formula & symmetry & case & method & calculated bandgap energy [eV] \\
\hline
SrPdCu₄ intermetallic & P6̄m2 & (0001) biaxial strain, ε = +0.75% & DFT-HSE06 & 0.00 \\